When Ag4Al5 (P-1) is calculated with EAM (force field) (remark: without LO-TO splitting), the highest Γ-point phonon frequency is 255 cm⁻¹.
We ran PET-OMAD-S (machine-learned potential) on indium aluminum telluride (InAlTe₃) (P2₁/c, no. 14) (remark: without LO-TO splitting) and found that its highest Γ-point phonon frequency is 331 cm⁻¹.
When Au₈Cu intermetallic (I4/mmm, no. 139) is calculated with PBEsol (remark: without LO-TO splitting), the highest Γ-point phonon frequency is 146 cm⁻¹.
When Ga4NAs2Sb (I-42m) is calculated with PBEsol (remark: without LO-TO splitting), the highest Γ-point phonon frequency is 522 cm⁻¹.
When InAlSe2 (R3m) is calculated with PET-OMat-S (machine-learned potential) (remark: without LO-TO splitting), the highest Γ-point phonon frequency is 333 cm⁻¹.
We ran PBEsol on thallium chromium fluoride (Tl₂CrF₆) (P3̄m1, no. 164) (remark: without LO-TO splitting) and found that its highest Γ-point phonon frequency is 568 cm⁻¹.
We ran PET-OMAD-S (machine-learned potential) on HfPdZn₄ intermetallic (P4/mmm, no. 123) (remark: without LO-TO splitting) and found that its highest Γ-point phonon frequency is 193 cm⁻¹.
When Zn₂CdS₂Te (P3m1, no. 156) is calculated with SevenNet-l3i5 (machine-learned potential) (remark: without LO-TO splitting), the highest Γ-point phonon frequency is 288 cm⁻¹.
We ran vdW-DF-cx on scandium titanium silicide (ScTiSi) (P4/nmm, no. 129) (remark: without LO-TO splitting) and found that its highest Γ-point phonon frequency is 326 cm⁻¹.
When titanium aluminum antimonide (Ti₈AlSb₂) (C2/m, no. 12) is calculated with PET-MAD-S 1.6 (machine-learned potential) (remark: without LO-TO splitting), the highest Γ-point phonon frequency is 304 cm⁻¹.
When Mn₅FeCo₄ intermetallic (P4/mmm, no. 123) is calculated with MEAM (force field) (remark: without LO-TO splitting), the highest Γ-point phonon frequency is 247 cm⁻¹.
We ran r2SCAN on lead manganese oxide (PbMn₂O₆) (P3̄1m, no. 162) (remark: not the ground state; without LO-TO splitting) and found that its highest Γ-point phonon frequency is 678 cm⁻¹.